First-principles data

Formula & Space group & System & Method & Remark & Result \\
\hline
Sn6GeSi5 & Pm, no. 6 & neutral F interstitial (F_i), cell size N_atoms = 24 & r²SCAN & - & electronic DOS in a window of about ±0.4 eV centered on the Fermi energy 0.177 states/eV per atom \\
Au8Li3 & C2/m, no. 12 & - & r²SCAN & - & electronic DOS in a window of about ±0.4 eV centered on the Fermi energy 0.245 states/eV per atom \\
ordered Hf0.5Zr0.5Ge & R-3m, no. 166 & neutral Zr-on-Hf antisite defect (Zr_Hf), cell size N_atoms = 28 & rev-vdW-DF2 & - & electronic DOS in a window of about ±0.4 eV centered on the Fermi energy 0.269 states/eV per atom \\
Sc2NbPt9 & P4/mmm & - & TM & - & electronic DOS in a window of about ±0.4 eV centered on the Fermi energy 0.399 states/eV per atom \\
Sc3As2Te & C2/m, no. 12 & - & r²SCAN & - & electronic DOS in a window of about ±0.4 eV centered on the Fermi energy 0.358 states/eV per atom; G_VRH 55.26 GPa; Hill Young's modulus E_H 135.4 GPa; ν (Hill average) 0.225; isotropic aggregate V_P 5.496 km/s; isotropic aggregate V_S 3.273 km/s \\
PtTaSe5 & Cmcm, no. 63 & - & r²SCAN & - & electronic DOS in a window of about ±0.4 eV centered on the Fermi energy 0.251 states/eV per atom \\
β-TcCl3 & - & neutral missing Cl atom (v_Cl) (site 2 of 2), cell size N_atoms = 32 & r2SCAN+SOC & - & electronic DOS in a window of about ±0.4 eV centered on the Fermi energy 0.647 states/eV per atom \\
Fe3O4 & I41/amd, no. 141 & Sb-on-Fe substitution (Sb_Fe) (6-fold site), 1 of 12 replaced & GGA-PBEsol & doubtful: the cells may be in different spin or electronic states, so their differences needn't come from the stated change & electronic DOS in a window of about ±0.4 eV centered on the Fermi energy 0.789 states/eV per atom; spin polarisation of the electronic states near the Fermi level -57.28 %; total magnetic moment per cell 48.98 μ_B; largest local spin magnetic moment μ_spin 3.788 μ_B \\
NbSi7C8 & P-4m2, no. 115 & Al-on-Si substitution (Al_Si) (site 3 of 3), 1 of 14 replaced & HSE & - & electronic DOS in a window of about ±0.4 eV centered on the Fermi energy 0.165 states/eV per atom \\
U2SbN2 & P-3m1, no. 164 & S-on-Sb substitution (S_Sb), 1 of 6 replaced & GGA-PBEsol & - & electronic DOS in a window of about ±0.4 eV centered on the Fermi energy 1.761 states/eV per atom; spin polarisation of the electronic states near the Fermi level 61.27 %; total magnetic moment per cell 17.83 μ_B; largest local spin magnetic moment μ_spin 1.193 μ_B \\
VNb2Hf2C5 & R-3m, no. 166 & - & HSE & - & electronic DOS in a window of about ±0.4 eV centered on the Fermi energy 0.234 states/eV per atom \\
Sr3Ni3Ga4 & R3m & neutral O interstitial, 30-atom cell & HSE12s & doubtful: the average over energy may be far from the value at the Fermi level itself, and can even change the other way & electronic DOS in a window of about ±0.4 eV centered on the Fermi energy 0.325 states/eV per atom \\
Y5SnS4 & I4/m & C substituting for S, 1 in 12 & HSE & - & electronic DOS in a window of about ±0.4 eV centered on the Fermi energy 0.278 states/eV per atom \\
fluorite-type In2Au & - & Be-on-In substitution (Be_In), 1 of 16 replaced & PBEsol+U+SOC & doubtful & electronic DOS in a window of about ±0.4 eV centered on the Fermi energy 0.303 states/eV per atom \\
ZrTe3 & P21/m, no. 11 & I-on-Te substitution (I_Te) (site 1 of 3), 1 of 24 replaced & HSE06+D3(BJ) & - & electronic DOS in a window of about ±0.4 eV centered on the Fermi energy 0.212 states/eV per atom \\
Cu5Pt2Mn & Pbam, no. 55 & neutral missing Pt atom (v_Pt), cell size N_atoms = 32 & HISS & - & electronic DOS in a window of about ±0.4 eV centered on the Fermi energy 0.195 states/eV per atom; total magnetic moment per cell 0.005 μ_B; largest local spin magnetic moment μ_spin 4.453 μ_B \\
Zr6C5O & C2/m & N substituting for C (site 1 of 3), 1 in 20 & r²SCAN & - & electronic DOS in a window of about ±0.4 eV centered on the Fermi energy 0.217 states/eV per atom \\
Mo2ReMnNb8 & C2/m, no. 12 & - & optPBE-vdW & - & electronic DOS in a window of about ±0.4 eV centered on the Fermi energy 0.682 states/eV per atom \\
SnIn6 & R-3, no. 148 & - & r2SCAN-L & doubtful & electronic DOS in a window of about ±0.4 eV centered on the Fermi energy 0.513 states/eV per atom \\
SnGe13 & Imm2, no. 44 & neutral Ge self-interstitial (Ge_i), cell size N_atoms = 28 & optB88-vdW & - & electronic DOS in a window of about ±0.4 eV centered on the Fermi energy 0.251 states/eV per atom \\
In3AuRh2Y3 & P31m, no. 157 & - & rVV10 & - & electronic DOS in a window of about ±0.4 eV centered on the Fermi energy 0.641 states/eV per atom \\
AgPdZrMg & F-43m, no. 216 & neutral missing Mg atom (v_Mg), cell size N_atoms = 32 & r2SCAN+D3(BJ) & - & electronic DOS in a window of about ±0.4 eV centered on the Fermi energy 0.655 states/eV per atom \\
Al8Mo3 & C2/m, no. 12 & Au-on-Mo substitution (Au_Mo) (11-fold site), 11.1% Au doping & r2SCAN+SOC & - & electronic DOS in a window of about ±0.4 eV centered on the Fermi energy 0.251 states/eV per atom \\
Zr4NiPtGe2Si2 & Cm & - & r2SCAN+rVV10 & - & electronic DOS in a window of about ±0.4 eV centered on the Fermi energy 0.459 states/eV per atom; mixing enthalpy with respect to C2/m Zr2NiGeSi and C2/m Zr2PtGeSi 5.732 meV/atom \\